First-principles data

Within r²SCAN, Ca2MgZn3 in R-3m is found to have a density of states within about 0.4 eV of the Fermi level of 0.548 states/eV per atom.
Within DFT-LDA, a two-dimensional crystal of triclinic ScSe2 in No. 2 (2 ML) is found to have a hole mass (harmonic mean over directions) of 1.110 m_e.
Within HISS, monoclinic FePt2Ni8 in No. 12 is found to have a calculated band gap of 0.00 eV.
Within PET-MAD-S 1.6 (machine-learned potential), neutral antisite Cu on the Zr sublattice in tetragonal CaZrCu2 in No. 123 (vs. pure elements, 32 atoms/cell) is found to have a formation energy of 1.09 eV.
hexagonal Ta2Mo5C3N4 in No. 187 was studied in PET-MAD-S 1.6 (machine-learned potential), where its shear modulus (Hill average) equals 139.1 GPa, its Young's modulus (Hill average) equals 354.2 GPa, its elastic constant C11 equals 456.0 GPa, its elastic constant C12 equals 154.5 GPa, its elastic constant C13 equals 149.3 GPa and its elastic constant C33 equals 525.8 GPa.
The (100) surface plane of tetragonal AgTlI2 in No. 140 (d_slab = 12.3 Å) was studied in sX-LDA, where its electron affinity equals 4.67 eV.
Within mBJ, B-niobium pentoxide in No. 15 is found to have a calculated widest gap near the Fermi level of 3.311 eV and a calculated gap between filled and empty levels of 3.311 eV. Experiment gives Nb2O5 (phase not stated) a band gap of 3.4 eV (approximate).
TiSe3 in P21/m was studied in HSE06+D3, where its volume equals 21.6 Å³/atom.
The (010) surface of ZrNiB4 in Cmmm (9.1 Å film) was studied in GGA-PBEsol, where its work function equals 4.39 eV.
Within HSE, tetragonal Ag4CuIn in No. 123 is found to have a calculated band gap of 0.00 eV.
Within GGA-PBEsol, rhombohedral HgSnBi2 in No. 166 is found to have a density of states within about 0.2 eV of the Fermi level of 0.542 states/eV per atom, a mean Fermi velocity of 10.81 10⁵ m/s, a shear modulus (Hill average) of 16.03 GPa, a Young's modulus (Hill average) of 43.81 GPa, an elastic constant C11 of 76.58 GPa and an elastic constant C12 of 38.51 GPa.
Within vdW-DF2, the (010) surface plane of orthorhombic VMo2 in No. 63 (d_slab = 6.5 Å) is found to have a surface energy of 2.56 J/m2.
Within GGA-PBEsol, the (11-20) surface of Au3In4Bi3 in P3m1 (6.7 Å film) is found to have a surface energy of 0.46 J/m2.
Within GGA-PBEsol, Te on the Bi site in orthorhombic RbKAuBi in No. 40 (1 out of 8) (remark: doubtful) is found to have a net spin moment of the cell of 0.200 μB and a largest spin moment on one atom of 0.013 μB.
Hg substituting for Al in ScAlN2 in Pmc21 (1 in 8) was studied in rev-vdW-DF2 (remark: doubtful: the moment doesn't fit the electron count, so bands are partly filled on this k-mesh), where its net spin moment of the cell equals 0.721 μB and its largest spin moment on one atom equals 0.117 μB.
The (010) surface plane of alpha-ruthenium tetraphosphide in No. 14 (d_slab = 9.3 Å) was studied in GGA-PBEsol, where its electron affinity equals 4.93 eV.
The (110) surface plane of monoclinic AgAsO3 in No. 12 (d_slab = 12.2 Å) was studied in r²SCAN (remark: doubtful: it includes the strain energy of another functional's geometry), where its surface energy equals 0.72 J/m2.
Within r²SCAN, trigonal ordered Ta0.5Nb0.5C in No. 164 is found to have a lattice constant a of 3.698 Å and a lattice constant c of 8.862 Å.
Within rev-vdW-DF2, the (0001) surface of La2Pd6P in R-3m (5.7 Å film) is found to have a work function of 4.57 eV.
Within r²SCAN, the (001) surface plane of tetragonal Cr2Co in No. 139 (d_slab = 11.1 Å) is found to have a work function of 5.12 eV.
The (001) surface plane of tetragonal ordered Ge0.5Si0.5O2 in No. 113 (d_slab = 11.2 Å) was studied in PBE0@PBE, where its calculated band gap equals 3.71 eV.
The (100) surface plane of orthorhombic KNi2Sb2P2 in No. 71 (d_slab = 12.6 Å) was studied in DFT-LDA, where its calculated band gap equals 0.00 eV.
Neutral antisite Ga on the Al sublattice (site 3 of 4) in monoclinic In2GaAl4P7 in No. 8 (periodic cell with 28 atoms) was studied in GGA-PBEsol, where its mean outward shift of the defect site's first shell of neighbours equals -0.003 Å and its largest shift of a host atom equals 0.006 Å.
Within mBEEF, the (11-20) surface plane of hexagonal KCuTe in No. 194 (d_slab = 11.0 Å) is found to have a calculated band gap of 1.56 eV.